r²SCAN predicts that CsCuSe2(100) surface (space group P2_1/c) has an ionisation energy of 2.3 eV.
HSE06+D3 gives Sb2Te3 (space group R-3m) a calculated direct band gap of 0.20 eV, a ρ_calc of 6.84 g/cm^3 and an energy relative to competing phases of -34 meV per atom. In the lab, it shows a density of 6.44 g/cm³ (tetradymite).
r²SCAN+D4 gives Si2Te (space group Cmcm) a bulk modulus B of 35 GPa.
r²SCAN gives perrierite-type Sr4Ti5Si4O22(31-1) surface (space group C2/m) a surface energy of 1.2 J m⁻².